DFT results

compound	symmetry	case	functional	density of electronic states g(E) within roughly 0.4 eV on either side of the Fermi level [states/eV per atom]
Zr2Pt9Sn	P4/mmm	Ni substituting for Pt (site 2 of 4), 1 in 18	r²SCAN	0.235